When tetragonal O5PdSr4 in I4/m, no. 87 is calculated with r2SCAN+rVV10, the formation energy from the elements is -2.45 eV/atom.

When hexagonal Ac3O7V in P63, no. 173 is calculated with r²SCAN, the formation energy from the elements is -3.42 eV/atom.

We ran r2SCAN+rVV10 on rhombohedral Bi2Cl4Zn in R-3c, no. 167 and found that its formation energy from the elements is -1.01 eV/atom.

In experiments on Na2Si2O5 (phase not stated), the formation enthalpy is -590.78 kcal/mol (single crystal, 298.15 K, HF solution calorimetry). When orthorhombic sodium disilicate (Na2Si2O5) in Pccn, no. 56 is calculated with r²SCAN, the formation energy from the elements is -2.71 eV/atom.

When orthorhombic IrK7LaO24Ta7 in F222, no. 22 is calculated with r²SCAN, the formation energy from the elements is -2.85 eV/atom.

When rhombohedral AsBiGa2O6 in R3, no. 146 is calculated with r²SCAN, the formation energy from the elements is -1.66 eV/atom.

When Sr3PtSe2 in Cmcm is calculated with r2SCAN+rVV10, the formation energy from the elements is -1.83 eV/atom.

When W2TeSe3 in P63/mmc is calculated with r²SCAN, the formation energy from the elements is -0.47 eV/atom.

We ran r²SCAN on orthorhombic B4HfNb in Cmcm, no. 63 and found that its formation energy from the elements is -0.92 eV/atom.

We ran r²SCAN on monoclinic FeNiSi2 in P21, no. 4 and found that its formation energy from the elements is -0.39 eV/atom.

When Ba2ThZrO6 in P21/c is calculated with HSE, the formation energy from the elements is -3.41 eV/atom.

Measurements on WN (δ, WC-type, P-6m2) find a formation enthalpy of -24.5 kJ/mol (298 K). When hexagonal tungsten mononitride (WN) in P63mc, no. 186 is calculated with r²SCAN, the formation energy from the elements is -0.27 eV/atom.

When Lu8O11 in Cc is calculated with r²SCAN, the formation energy from the elements is -3.69 eV/atom.

We ran r2SCAN+rVV10 on triclinic Cl6HfTe8 in P-1, no. 2 and found that its formation energy from the elements is -0.87 eV/atom.

When Mg2Zn22S23 in Pm is calculated with r²SCAN, the formation energy from the elements is -0.98 eV/atom.

We ran r²SCAN on rhombohedral C2N2SrZr3 in R-3m, no. 166 and found that its formation energy from the elements is -1.26 eV/atom.

When monoclinic Ag2As7In8Te3 in C2, no. 5 is calculated with r²SCAN, the formation energy from the elements is -0.33 eV/atom.

When monoclinic AgAu2NaO6Ti2 in C2, no. 5 is calculated with r²SCAN, the formation energy from the elements is -1.98 eV/atom.

We ran HSE on tetragonal Cs2CuSbSe4 in I-4, no. 82 and found that its formation energy from the elements is -0.75 eV/atom.

We ran r²SCAN on trigonal barium ruthenate (BaRuO3) in P321, no. 150 and found that its formation energy from the elements is -2.03 eV/atom.

We ran r²SCAN on cubic Co16Ni17Tm15 in F-43m, no. 216 and found that its formation energy from the elements is -0.32 eV/atom.

When tetragonal Hf3N5Sc2 in I4/mmm, no. 139 is calculated with r²SCAN, the formation energy from the elements is -2.05 eV/atom.

We ran r2SCAN+U on orthorhombic MnO6Pt2 in Pnnm, no. 58 and found that its formation energy from the elements is -1.08 eV/atom.

We ran r²SCAN on V2W2O11 in C2/m and found that its formation energy from the elements is -2.37 eV/atom.

We ran r²SCAN on Al2CO in Pna21 and found that its formation energy from the elements is -1.42 eV/atom.

We ran r²SCAN on ScCuGaGe24Si32P5 in P1 (no spin) and found that its formation energy from the elements is 0.00 eV/atom.

We ran r2SCAN+rVV10 on rhombohedral In4S6Se2Sn in R3m, no. 160 and found that its formation energy from the elements is -0.66 eV/atom.

When CaAl2O4 (P21/c) is measured, the formation enthalpy is -2327 kJ/mol, or -3.445 eV/atom (298 K). When CaAl2O4 in P21/m is calculated with HSE, the formation energy from the elements is -3.16 eV/atom.

We ran GGA-PBEsol on rhombohedral Al4NaPt2 in R-3m, no. 166 and found that its formation energy from the elements is -0.65 eV/atom.

We ran r²SCAN on rhombohedral Ba8O87P16Ta16Te in R3, no. 146 and found that its formation energy from the elements is -2.92 eV/atom.

When VS (B8, P63/mmc) is measured, the formation enthalpy is -0.974 eV/atom (298 K). When VS in P2/m is calculated with r²SCAN, the formation energy from the elements is -0.71 eV/atom.

We ran r²SCAN on monoclinic B30Cd3CsMg6Ti11Zn in Cm, no. 8 and found that its formation energy from the elements is -0.71 eV/atom.